Computed values

| compound | space group | system | functional | result |
|---|---|---|---|---|
| TaTiW2 | P2/m | - | GGA-PBEsol | average DOS within approximately ±0.2 eV of the Fermi level 1.151 states/eV per atom; average vF 3.876 10⁵ m/s |
| BaSrZr2S6 | P-6m2 | at 2 GPa | GGA-PBEsol | lattice parameter along the a axis 6.619 Å; cell parameter along the c axis 6.056 Å; calculated density 4.334 g/cm^3; average distance from each atom to its closest neighbor 2.681 Å; shortest bond length from S to its first coordination sphere 2.522 Å; longest S bond length in the first coordination shell 2.523 Å |